r²SCAN, for its lowest face predicts that Hf2Zr2C3 [C2/m] has a surface energy of 1.88 J/m² and a work function of 3.43 eV.
r²SCAN, for its lowest face gives alpha-WB [I41/amd] a surface energy of 2.43 J/m² and a work function of 4.78 eV.
r²SCAN, for its lowest face predicts that Ba6Ni5O15 [R32] has a surface energy of 0.73 J/m².
r²SCAN, for its lowest face predicts that D88 Zr5Si3 has a surface energy of 1.88 J/m² and a work function of 3.80 eV.
r²SCAN, for its lowest face gives α-EuB2O4 a surface energy of 0.36 J/m² and an ionisation energy of the face of 1.58 eV.
r²SCAN+rVV10, for its lowest face gives Y5Al2Te2 [Cmce] a surface energy of 0.60 J/m² and a work function of 3.56 eV.
r²SCAN+rVV10, for its lowest face predicts that Ba2Ni5Ge4 [C2/m] has a surface energy of 0.68 J/m² and a work function of 2.12 eV.
r²SCAN+rVV10, for its lowest face gives Sc3In2Te6 [C2/m] a surface energy of 0.25 J/m² and a work function of 4.43 eV.
r²SCAN, for its lowest face predicts that Sr3NdMn2O8 [Amm2] has a surface energy of 0.85 J/m² and a work function of 2.07 eV.
r²SCAN, for its lowest face predicts that YZr4N5 [I4/m] has a surface energy of 1.45 J/m² and a work function of 1.91 eV.
PBEsol, for its lowest face gives BaSr3 [Pm-3m] a surface energy of 0.38 J/m² and a work function of 2.46 eV.
r²SCAN+rVV10, for its lowest face predicts that CaLa5S8 [I-4] has a surface energy of 0.87 J/m² and a work function of 2.46 eV.